Computed values

Crystal	Space group	Case	Theory	Remark	Result
Si-doped t-Hf0.5Zr0.5O2 (P42/nmc, 6.25% Si on cation sites)	-	clamped to the polar phase's (111) plane at +3% biaxial strain, in its own lowest orientation, one quasi-random Hf15Zr15Si2O64 cell	LDA	the same calculation in r2SCAN+rVV10 missed its lab check; the tetragonal cell is distorted, and is tetragonal only on average	average low-frequency dielectric constant at constant strain 27.8; clamped static out-of-plane κ for a fourfold axis about 55° to the film normal 22.2; minimum principal static dielectric constant (clamped, constant strain) 20.5; middle principal static relative permittivity at fixed strain 26.5; largest principal static εr at constant strain 36.2
hydroxylated alpha-phase Al2O3 (0001) with 15.3 × 10¹⁴ bridging OH groups per cm²	-	surface O atom (bonded to H and 2 Al, and to Sn of the adsorbate; donating 2 H bonds to O; level with the adsorbate-free surface's top heavy atom) beside intact adsorbed SnF4, coverage 0.73 per nm²	PBEsol ΔSCF on r2SCAN+rVV10 geometries	its lab check passed, but had no case like this; at best metastable, as a reacted form is lower; a bond of the surface opens	O 1s binding energy (referenced to the vacuum level of the adsorbate-free surface, calibrated to one measured line) 536.12 eV; O 1s CLS relative to the substrate component 1.78 eV
monoclinic ZrO2	P21/c	Na on Zr's site	DD-RSH-CAM	-	closest sodium–oxygen distance, charge state +1 2.05 Å; off-centre displacement of the Na atom at charge +1 0.65 Å; closest sodium–oxygen distance, charge state 0 2.17 Å; off-centre displacement of the Na atom at charge 0 0.30 Å; closest sodium–oxygen distance, charge state -3 2.21 Å; off-centre displacement of the Na atom at charge -3 0.07 Å
gaseous TaMe⁻	-	quartet, anion of: methyltantalum	ωB97X-D3(BJ)	-	charge on the Ta atom from Hirshfeld population analysis (HPA) -0.60 e; Hirshfeld charge of the methyl ligand -0.40 e; net Hirshfeld spin population at the Ta site 2.92; CH3 spin population (Hirshfeld) 0.08
Mo(NH2)(HF)F* → Mo(NH2)F* + HF* on the Mo/N-terminated β-Mo2N(001) surface	-	-	rev-vdW-DF2	this method missed its lab check	reaction barrier measured from the adsorbed reactant 0.10 eV
gallium diffusion in bulk face-centered cubic gold	-	-	r2SCAN	this method missed its lab check	Arrhenius activation energy for diffusion, including any point-defect formation term 0.63 eV
monoclinic HfO2	-	C substituting for Hf	HSE06	the host's gap may be too narrow	(+1/0) donor level above the valence band 0.73 eV; (+1/0) donor level below the conduction band 4.96 eV; (0/−2) transition level above the valence band 4.40 eV; (0/−2) transition level below the conduction band 1.28 eV; (−2/−4) transition level above the valence band 5.01 eV; (−2/−4) transition level below the conduction band 0.67 eV
InGaZnO4 (amorphous, quench rate = 270 K/ps)	-	Ga atom (with a share of the trapped electrons; neighbours O at 1.83, 1.84 and 1.91 Å; nearest metal Ga at 2.45 Å; 1.44 Å from the defect) at an O vacancy (charge 0; the missing O was bonded to 1 In and 2 Ga; nearest metals Ga at 1.4 Å, Ga at 1.5 Å, In at 2.3 Å, In at 3.3 Å and In at 3.7 Å)	LAK on r2SCAN geometries	such values missed their lab check; a learned potential made the glass; includes a lasting rearrangement of the glass; the sign means little, as η is near 1	NQCC C_Q for Ga-71 18.1 MHz; electric field gradient asymmetry parameter 0.93
a-InGaO (In:Ga = 1:5)	-	hydroxyl's O at interstitial H (charge +1)	LAK ΔSCF on r2SCAN geometries	a learned potential made the glass; some sites include a lasting rearrangement of the glass	intersite spread in the chemical shift of the O 1s photoelectron binding energy (1σ, 8 sites) 0.23 eV
water-only wet etch step on an oxidized Nb nitride surface (cluster NbO(OH)2-NHNbO(OH)2, Nb-N bond hydrolyzed)	-	3 further explicit waters, in pure water, hydrolysis	PBE0-D3(BJ)/SMD//B3LYP-D4	this method missed its lab check; includes the metal's uptake of water; the metal may hold too few waters; forms with a further bridge, which can be much lower, were left out	G_rel of the reactant complex (RC) at 25 °C, with the infinitely separated reactants set to zero -51.1 kJ mol⁻¹; relative Gibbs free energy of the Nb–N cleavage TS at 25 °C (separated reactants = 0) -24.1 kJ mol⁻¹; relative free energy of the product complex (PC) at 25 °C, with the sum of the isolated reactants set to zero -96.2 kJ mol⁻¹
pseudomorphic Pt on Ir(100)	-	-	RPBE	the same calculation in r2SCAN+rVV10 missed its lab check on wetting	energy cost per film atom of growing monolayer 1 from strain-free bulk metal (negative when wetting is favoured) -0.50 eV; formation energy per atom of monolayer 2 relative to the unstrained bulk metal 0.03 eV; formation energy per atom of monolayer 3 relative to the unstrained bulk metal 0.07 eV; surface energy change Δγ at 1 ML, with the film metal referenced to its bulk -1.07 J/m^2; energy released per atom on forming the first monolayer from free gas-phase atoms (positive if exothermic) 5.33 eV; energy cost per atom of placing the first monolayer in the second layer, with the substrate's top layer above it 0.81 eV
amorphous Ga-Zn oxide (Ga:Zn = 5:1)	-	O atom (of a hydroxyl; neighbours Zn at 1.95 Å (which has 5 O), Ga at 1.96 Å (5 O); H at 0.969 Å; 0.97 Å from the defect) at interstitial H (charge -1; as a hydroxyl; nearest metals Zn at 2.4 Å, Ga at 2.4 Å, Ga at 2.9 Å, Ga at 3.1 Å and Ga at 3.6 Å)	LAK ΔSCF on r2SCAN geometries	a learned potential made the glass; metals trap two of the electrons, and in HSE06 such forms are almost never as stable as charge +1; includes a lasting rearrangement of the glass; without the cell's charged background, about 0.2 eV higher per unit of positive charge	oxygen 1s core-level binding energy minus its mean value in the film without defects 0.46 eV